DFT results

| formula | symmetry | case | method | remark | formation energy [eV] |
|---|---|---|---|---|---|
| monoclinic I2O4Pb3Te | C2, no. 5 | neutral Va_O defect, 30-atom supercell, referenced to the pure elements | LDA | doubtful: it includes the strain energy of another functional's geometry | 3.41 |
| tetragonal Ag2GeMgTe4 | I-42m, no. 121 | neutral Ge_Mg defect, 32-atom supercell, referenced to the pure elements | HSE | doubtful: it includes the strain energy of another functional's geometry | 2.60 |
| tetragonal La2Pt3ScSi4 | P-4m2, no. 115 | neutral Pt_i defect, 30-atom supercell, referenced to the pure elements | optB88-vdW | doubtful: it includes the strain energy of another functional's geometry | 1.50 |
| triclinic Al2GaN2P | P1, no. 1 | neutral Va_Al defect (site 2 of 4), 24-atom supercell, referenced to the pure elements | HSE | doubtful: it includes the strain energy of another functional's geometry | 4.14 |
| tetragonal Mo3PtRhW3 | P-4m2, no. 115 | neutral Rh_Pt defect, 32-atom supercell, referenced to the pure elements | r²SCAN | - | 0.70 |
| orthorhombic Co3GaHf3 | Cmcm, no. 63 | neutral Va_Hf defect (6-fold site), 42-atom supercell, referenced to the pure elements | HSE | doubtful: it includes the strain energy of another functional's geometry | 3.59 |
| orthorhombic Fe2O5Zr | Cmcm, no. 63 | neutral Va_O defect (next to 2 Fe and 2 Zr), 48-atom supercell, referenced to the pure elements | HSE | doubtful: it includes the strain energy of another functional's geometry | 5.76 |
| trigonal AlMo3N6W2 | P3m1, no. 156 | neutral Va_Mo defect (site 3 of 3), 48-atom supercell, referenced to the pure elements | optB86b-vdW | doubtful: it includes the strain energy of another functional's geometry | 2.43 |
| tetragonal Al2LaPd5 | I4/mmm, no. 139 | neutral Va_La defect, 32-atom supercell, referenced to the pure elements | r²SCAN+D3(BJ)-ATM+SOC | doubtful: it includes the strain energy of another functional's geometry | 4.40 |
| rhombohedral AsGa2In2P3 | R3m, no. 160 | neutral H_i defect, 48-atom supercell, referenced to the pure elements | GGA-PBEsol | - | 1.21 |
| rhombohedral Hf2Te6Ti | R-3, no. 148 | neutral Cu_i defect, 36-atom supercell, referenced to the pure elements | PET-OMat-S (machine-learned potential) | doubtful: it includes the strain energy of another functional's geometry | 0.36 |
| orthorhombic Ge2O8SiSn | Cmmm, no. 65 | neutral Li_i defect, 24-atom supercell, referenced to the pure elements | SevenNet-l3i5 (machine-learned potential) | - | -0.39 |
| orthorhombic Ca3MgO4 | Pmmm, no. 47 | neutral Mg_i defect, 32-atom supercell, referenced to the pure elements | LDA | doubtful: it includes the strain energy of another functional's geometry | 5.11 |
| rhombohedral Al2As5Ga4P | R3, no. 146 | neutral Ga_P defect, 48-atom supercell, referenced to the pure elements | r²SCAN+rVV10 | - | 2.64 |
| monoclinic Al3As7Ga4 | C2, no. 5 | neutral Va_As defect (site 4 of 4), 56-atom supercell, referenced to the pure elements | LDA | doubtful: it includes the strain energy of another functional's geometry | 3.78 |
| rhombohedral CuHf2InO6 | R3, no. 146 | neutral Va_In defect, 40-atom supercell, referenced to the pure elements | r²SCAN+rVV10 | doubtful: it includes the strain energy of another functional's geometry | 3.24 |
| orthorhombic CrIn2Se4 | Imma, no. 74 | neutral Cr_In defect (6-fold site), 28-atom supercell, referenced to the pure elements | GGA-PBEsol | - | 0.05 |
| Y6Rh5Ga | C2/m | neutral Ga-on-Rh antisite (site 3 of 3), 24-atom cell, from the pure elements | HSE | doubtful: it includes the strain energy of another functional's geometry | 0.75 |
| La5PSb4 | I4/mmm | neutral Sb interstitial, 30-atom cell, from the pure elements | GGA-PBEsol | - | 2.67 |
| monoclinic FePSe | P21/c, no. 14 | neutral Va_P defect, 48-atom supercell, referenced to the pure elements | TM | doubtful: it includes the strain energy of another functional's geometry | -0.78 |
| WIr7 | Fm-3m | neutral Ir vacancy (next to 10 Ir and 2 W), 32-atom cell, Ir-rich | r²SCAN | doubtful | 2.44 |
| tetragonal Hf5Se4 | I4/m, no. 87 | neutral Va_Se defect, 27-atom supercell, Hf-rich conditions | r²SCAN | - | 1.75 |
| LiCa2RuO6 | P21/c | neutral Li-on-Ru antisite, 40-atom cell, from the pure elements | MACE-MPA-0 (machine-learned potential) | - | 6.48 |
| rhombohedral AgGaTe2 (silver gallium ditelluride) | R3m, no. 160 | neutral Va_Ga defect, 28-atom supercell, referenced to the pure elements | r²SCAN | - | 0.84 |
| orthorhombic SiSn | Imm2, no. 44 | neutral Va_Si defect (site 4 of 5), 30-atom supercell, Sn-rich conditions | vdW-DF-cx | doubtful: it includes the strain energy of another functional's geometry | 1.24 |
| Si6CGe5 | C222 | neutral Si vacancy (next to 4 Ge), 24-atom cell, from the pure elements | HSE | doubtful: it includes the strain energy of another functional's geometry | 2.86 |
| TiMoAlN | P-3m1 | neutral Mo vacancy, 32-atom cell, from the pure elements | r²SCAN | - | 0.50 |
| tetragonal Cs2F5In | P4/mmm, no. 123 | neutral Va_F defect (5-fold site), 32-atom supercell, referenced to the pure elements | LDA | doubtful: it includes the strain energy of another functional's geometry | 5.12 |
| TaCoSi | Pnma | neutral Co vacancy, 24-atom cell, from the pure elements | MACE-MPA-0 (machine-learned potential) | - | 2.03 |
| rhombohedral Cd6S2Se5Zn | R3m, no. 160 | neutral Va_Cd defect (site 5 of 6), 42-atom supercell, referenced to the pure elements | LDA | doubtful: it includes the strain energy of another functional's geometry | 3.96 |
| La2AgCu3As4 | P-4m2 | neutral O interstitial, 30-atom cell, from the pure elements | MACE-MPA-0 (machine-learned potential) | doubtful | -2.15 |
| tetragonal Ca2CuGe3Zn4 | P-4m2, no. 115 | neutral Cu_i defect, 30-atom supercell, referenced to the pure elements | HSE | doubtful: it includes the strain energy of another functional's geometry | 1.09 |